DFT results

At the r2SCAN level, an O atom (bonded to 1 In and 2 Ga; 3.27 Å from the defect) at an O vacancy (charge 0; the missing O was bonded to 1 In, 1 Ga and 2 Zn; nearest metals Zn at 1.7 Å, Ga at 1.8 Å, Zn at 2.3 Å, In at 2.4 Å and Zn at 2.9 Å) in amorphous InGaZnO4 (cooled at 3 K/ps) (remark: such values missed their lab check; a learned potential made the glass) shows a quadrupole coupling C_Q of ¹⁷O of 4.13 MHz and a field-gradient asymmetry η of 0.27.